DFT results

formula	case	theory	remark	energy relative to 0.5 rock-salt MgO + 0.5 wurtzite ZnO [meV per formula unit]
rock-salt-structured MgO with Mg-site Zn substitution (8 in 16 f.u.)	one quasi-random cell, stress-free	LDA	not checked against measurements	97.1